First-principles data

* zinc-blende BP, -0.5% [110] uniaxial strain: PET-MAD-S 1.6 (machine-learned potential) energy relative to the unstrained cell 0.313 meV/atom, uniaxial stress, positive in tension -1.803 GPa
* B2 CoAl [Pm-3m], +1.6% biaxial strain in the (001) plane: EAM (force field) energy relative to the unstrained cell 1.111 meV/atom, mean in-plane stress, positive in tension 0.862 GPa
* L12 MgAg₃ [Pm3̄m, #221], biaxially strained by -1.6% in the (001) plane: PBEsol (remark: doubtful) energy relative to the unstrained cell 1.535 meV/atom
* diamond (C), biaxially strained by +1% in the (001) plane: GFN1-xTB (tight binding) energy relative to the unstrained cell 4.089 meV/atom, mean in-plane stress, positive in tension 11.61 GPa
* NaSbF₆ [Fm3̄m, #225], uniaxial [111] strain of +3%, laterally clamped: LDA energy relative to the unstrained cell 1.830 meV/atom, uniaxial stress, positive in tension 0.915 GPa
* SiGe [Pmma], -1% biaxial strain in the (001) plane: Tersoff (force field) energy relative to the unstrained cell 2.033 meV/atom, mean in-plane stress, positive in tension -1.544 GPa
* delafossite AgInO₂, biaxially strained by +2.4% in the (0001) plane: PET-MAD-S 1.6 (machine-learned potential) energy relative to the unstrained cell 9.842 meV/atom, mean in-plane stress, positive in tension 4.288 GPa
* Al3BN2P2 [P-4m2], +2.4% uniaxial strain along [001], other dimensions held: PBEsol energy relative to the unstrained cell 4.799 meV/atom, uniaxial stress, positive in tension 5.031 GPa